DFT results

tetragonal Ca2Rh5GeSi2 (P4/mbm)
functional: r²SCAN
mean Bader charge (Ca): 1.34 e
mean Bader charge (Rh): -0.82 e
mean Bader charge (Ge): 0.07 e
mean Bader charge (Si): 0.69 e

monoclinic Bi2FeHfO6 (P2_1/c)
functional: r2SCAN+U
largest spin moment within a sphere: 3.47 μB
best other order less best altermagnet: -1.4 meV per magnetic atom

TaHSeS (R3m)
functional: HSE
calculated band gap: 2.47 eV

monoclinic C16H14CdN2O6 (C2/c)
functional: r2SCAN+rVV10 shifted to the HSE06 gap
onset of direct absorption at 1 per μm: 3.74 eV
calculated onset above band gap: 0.05 eV
onset of direct absorption at 10 per μm: 3.81 eV
direct absorption at 589 nm: 0.00 per μm
efficiency of an ideal solar cell 0.5 μm thick by direct absorption: 0.4 %

monoclinic SrCuInSe3 (P2_1/m)
functional: r2SCAN+rVV10
elastic constant (C11): 65.2 GPa
elastic constant (C12): 31.7 GPa
elastic constant (C13): 39.5 GPa
elastic constant (C22): 103 GPa
elastic constant (C23): 32.7 GPa
elastic constant (C33): 94.7 GPa

hexagonal NaGaGe (P6_3/mmc)
functional: r2SCAN shifted to the HSE06 gap
calculated onset above band gap: 0.28 eV
onset of direct absorption at 10 per μm: 1.00 eV
efficiency of an ideal solar cell 0.5 μm thick by direct absorption: 19.3 %

hexagonal AlTe (P-6m2)
functional: r2SCAN+rVV10
volume: 31.3 Å³ per atom

monoclinic Pd3InAl (P2_1/m)
functional: r²SCAN
mean interband ε2 from 800 to 2500 nm: 40

rhombohedral La2SI2 (R-3m)
functional: r2SCAN+rVV10
field gradient Vzz (La): -0.01 ×10²¹ V/m²
field gradient Vzz (S): 0.11 ×10²¹ V/m²
field gradient's asymmetry (S): 0.00
quadrupole coupling size (S): 0.184 MHz
highest NQR line (S): 0.092 MHz
field gradient Vzz (I): 3.13 ×10²¹ V/m²

tetragonal MoMnAl (I4mm)
functional: r²SCAN
volume: 14.4 Å³ per atom

monoclinic Mg2Ag3Zn2 (C2/m)
functional: r²SCAN
states at the Fermi level: 0.25 per eV per atom

monoclinic CaPb2O2Cl2 (C2/m)
functional: r2SCAN+rVV10
formation energy: -1.99 eV per atom

rhombohedral Mg4PtSi2 (R-3m)
functional: r²SCAN
electrons per atom (filled shells, Pt 5d): 9.3
band centre from the Fermi level (filled shells, Pt 5d): -3.65 eV
electrons per atom (filled shells, Si 3p): 4.2
band centre from the Fermi level (filled shells, Si 3p): -2.49 eV

tetragonal La2SnGe2 (P4/mbm)
functional: r²SCAN
formation energy: -0.87 eV per atom

rhombohedral Ca3Y3ScSe8 (R-3m)
functional: r2SCAN+rVV10
unscreened plasma energy of free electrons: 3.18 eV
least unscreened plasma energy over polarisations: 2.91 eV
lowest plasmon: 1.41 eV
width of clear window above plasmon: 1.68 eV
sunlight absorbed by an opaque piece: 69 %
daylight through a 10 nm film: 88 %

hexagonal ZrNb3S6 (P6_322)
functional: r²SCAN
site moments (Zr): 0.44 μB